First-principles data

| crystal | space group | method | bulk modulus [GPa] | measured |
|---|---|---|---|---|
| ScIn3O6 | R3 | SevenNet-l3i5 (machine-learned potential) | 156 | - |
| ZnCd3O4 | Pm-3m | optB88-vdW | 155 | - |
| InGa3O6 | R3 | r2SCAN meta-GGA | 212 | - |
| Al2InN3 | Cmc21 | MACE-MPA-0 (machine-learned potential) | 173 | - |
| SnPb3Si4C5Ge3 | Pm | MACE-MPA-0 (machine-learned potential) | 73 | - |
| MgCdSn2O6 | R3 | SevenNet-l3i5 (machine-learned potential) | 132 | - |
| Ti2TaWCo8 | P3m1 | EAM (force field) | 183 | - |
| Ti3Co3SiGe2 | P-6 | PET-OMat-S (machine-learned potential) | 168 | - |
| Ga2AlBAs4 | Pm | DFT (PBE) | 74 | - |
| diamond-cubic Ge | Fd-3m | MACE-MPA-0 (machine-learned potential) | 73 | bulk modulus 77 GPa (298 K) |
| HfZrN2 | P-6m2 | DFT (PBEsol) | 274 | - |
| cubic zinc sulfide | - | PBEsol+D3(BJ) | 98 | bulk modulus 77 GPa (zincblende, low-temperature limit) |
| HgZnSeTe | P3m1 | DFT (PBEsol) | 51 | - |
| Al3InAsSb3 | Pm | PET-OMAD-S (machine-learned potential) | 50 | - |
| Fe2CoPd | P4/mmm | DFT (PBE) | 174 | - |
| Ga2AlAs2Sb | Cm | PET-OMat-S (machine-learned potential) | 56 | - |